Calculations on Mo3WN2 (Pmm2) (+1% uniaxial strain along [001]) with r2SCAN+SOC yield a density of states within about 0.2 eV of the Fermi energy of 0.362 states/eV per atom, a strain energy per atom of 1.765 meV per atom and a longitudinal stress in uniaxial tension (+) or compression (−) of 4.679 GPa.

With mTASK, we obtain for BaMg2O3 (Immm) (-1.5% biaxial strain in the (010) plane) a computed smallest direct gap of 5.412 eV.

Calculations on CaLi2AlS4 (I-42m) with HSE06 yield a computed E_g of 0.0 eV.

Calculations on Ba3Sb2O8 (R-3m) (-1.2% biaxial strain in the (0001) plane) with LDA yield a computed E_g of 2.8 eV.

With PET-MAD-S 1.6 (machine-learned potential), we obtain for Cs2SrSn2S4 (C2/m) a formation energy per atom of -1.3 eV/atom.

With PET-MAD-S 1.6 (machine-learned potential), we obtain for Zn2PtAg (P4/mmm) (remark: without LO-TO splitting) a highest phonon wavenumber at q = 0 (without LO–TO splitting) of 193 1/cm.

Calculations on CaAgZn2 (R3m) with PET-MAD-S 1.6 (machine-learned potential) yield a min. optical phonon freq. at Γ (imag. as negative) of 59.36 1/cm.

With LDA, we obtain for Na2InGaS4 (I-4) (remark: without LO-TO splitting) a highest phonon wavenumber at q = 0 (without LO–TO splitting) of 363 1/cm.

With PET-MAD-S 1.6 (machine-learned potential), we obtain for Cs2AcLaSeS3 (Pm) a G_VRH of 24.33 GPa, a Young's modulus E in the Hill approximation of 60.03 GPa, a largest normal-mode wavenumber at the simulation cell's Brillouin-zone center of 279.2 1/cm, a ΔH_mix relative to Cs2AcLaS4 (P2/m) and Cs2AcLaSe4 (P2/m) of 2.098 meV per atom, a Poisson's ratio (Voigt–Reuss–Hill average) of 0.233 and a v_L (polycrystal) of 3.786 km/s.

With AK13, we obtain for KGaSi (P-6m2) (remark: doubtful) a mean clamped-ion dielectric constant of 10.97 and an orientationally averaged refractive index in the long-wavelength limit of 3.312.

Calculations on Zn3AgCu2 (P4/mmm) with SG4 yield a density of states within about 0.2 eV of the Fermi energy of 0.252 states/eV per atom.

Calculations on MgNb2Si2 (P4/mbm) (on the lattice of MgMo2Si2) with PBEsol yield a density of states within about 0.2 eV of the Fermi energy of 0.688 states/eV per atom.

With r2SCAN+SOC, we obtain for ScNi4Au (F-43m) a mean atomic volume of 13 Å³ per atom.

With HISS+SOC, we obtain for Ti3TaNb2W3Al3 (Imm2) (+1% biaxial strain in the (001) plane) a mean atomic volume of 16 Å³ per atom.

With r²SCAN, we obtain for TaMoIrPt (Pmmm) an EPC constant λ of 0.314 and an electron mean free path at 300 K of 12.11 nm.

Calculations on Li2AlIrO4 (P2/m) (-2% biaxial strain in the (100) plane) with MACE-MPA-0 (machine-learned potential) yield a mean atomic volume of 9 Å³ per atom.